Task: estimate the MACE-MPA-0 (machine-learned potential) result for Ruddlesden–Popper Li2SrNb2O7 in I4/mmm, no. 139 ((001) in-plane biaxial strain of +3%).
Answer: E_strain 18.25 meV atom⁻¹ and mean in-plane stress (negative in compression) 7.618 GPa

Task: estimate the GGA-PBE result for SnSi4Ge5 in R3m, no. 160 ((0001) in-plane biaxial strain of -3%).
Answer: a 3.919 Å, c lattice constant 50.31 Å, density 4.423 g/cm3, avg. NN distance r_NN 2.418 Å, shortest bond length from Sn to its first coordination sphere 2.548 Å and longest Sn–X distance (X = first-shell neighbor) 2.665 Å